First-principles data

1. benzotriazole adsorbed on hydroxylated monoclinic ZrO2(-111), with 4.5 bridging OH per nm², coverage 0.75 per nm², intact: r²SCAN+rVV10 (remark: at best metastable, as a reacted form is lower in r2SCAN+rVV10; a bond of the surface opens) shortest bond from adsorbate N to surface Zr 2.40 Å, shortest hydrogen bond (N-H···O, from the adsorbate's H to the acceptor) 1.48 Å, largest change in N-H bond length on adsorption 0.088 Å, largest change in N-N bond length on adsorption -0.024 Å, largest change in C-N bond length on adsorption -0.011 Å
2. an isolated pair of neutral F and Pt atoms, lowest electronic state found, spin-unrestricted: scalar-relativistic r²SCAN expectation value of S² (1.2 Å apart) 0.76, expectation value of S² (1.3 Å apart) 0.76, expectation value of S² (1.4 Å apart) 0.76, expectation value of S² (1.5 Å apart) 0.76, expectation value of S² (1.6 Å apart) 0.77
3. non-crystalline In-Ga oxide of metal composition In:Ga = 1:5, Ga atom (bonded to 4 O; 2.35 Å from the defect) at an O vacancy holding one H (charge +1; as H on metal; the missing O was bonded to 3 Ga; nearest metals Ga at 2.0 Å, Ga at 2.2 Å, Ga at 2.7 Å, Ga at 3.0 Å and Ga at 3.3 Å): r2SCAN meta-GGA (remark: such values missed their lab check; a learned potential made the glass; includes a lasting rearrangement of the glass) quadrupole coupling C_Q of ⁷¹Ga 20.0 MHz, field-gradient asymmetry η 0.50
4. second transition state in the aqueous oxidation of the Si-Si bond of SiH(OH)2-SiH3 (a cluster model of silicon) by H2O2, 3 further explicit waters, etchant at 1 mol/L, multistep oxidation; at this point: Si-O forms, Si-Si breaks, O-O breaks and 2 H transfers: ωB97M-V/SMD//B3LYP-D4 Si-Si Wiberg bond order (bond to the leaving group) 0.70, intrinsic atomic orbital charge on the central Si 1.33 e, intrinsic atomic orbital charge on the leaving Si 0.34 e